{"formula": "individual Pd atom on the (100) surface of Rh", "xc": "r2SCAN+rVV10", "remark": "the program warned about an electronic state", "distance to the nearest Rh atom (at the easiest hop's saddle) [Å]": 2.47, "height above the clean surface's outermost atom (at the easiest hop's saddle) [Å]": 2.00, "Bader charge (at the easiest hop's saddle) [e]": -0.04, "magnitude of its Hirshfeld spin moment (at the easiest hop's saddle) [μB]": 0.00}